Crystal & Space group & Functional & Result \\
\hline
Ag2 Au2 Cu1 Zn1 & Pmc21 & r²SCAN & bare conduction-electron plasma energy Ep 6.43 eV; lowest bare plasma energy over all polarisations 6.32 eV; plasmonic figure of merit −ε′/ε″ at 633 nm 3.1; solar absorptance of an opaque sample 18 %; T_lum (film thickness 10 nm) 45 %; spectral width of the indefinite-permittivity range 0.00 eV \\
La4 Ni2 Sn5 & C2/m & r²SCAN & bulk modulus K 68 GPa \\
Na2 O6 Pt2 Zn1 & C2/m & r2SCAN shifted to the HSE06 gap & refractive index at 589 nm normal to the ab plane 2.02; n (E ∥ b, λ = 589 nm) 2.35; real part of the refractive index for E ∥ a at 589 nm 2.36 \\
Ag2 As2 Ba1 & P4/mmm & r²SCAN & shortest Ag–As bond length 2.75 Å; shortest Ba–As bond length 3.42 Å \\
Ag2 Ge1 Mn2 S6 & C2/m & r²SCAN & Ge 4p orbital occupancy per atom 2.2; S 3p orbital occupancy per atom 4.7; mean energy of the filled sulfur 3p states measured from the valence band edge -3.32 eV \\
Ir2 Y3 & R-3 & r²SCAN & mean atoms-in-molecules (AIM) basin volume for Y 16.8 Å³; mean atoms-in-molecules (AIM) basin volume for Ir 33.4 Å³ \\
Ba2Ir2In & C2/c & r²SCAN & Im ε_inter at ħω = 3 eV 14; Im ε_inter at ħω = 5 eV 5.3 \\
Sc6GeAs5 & C2/m & r²SCAN & average volume per atom 20.6 Å³/atom \\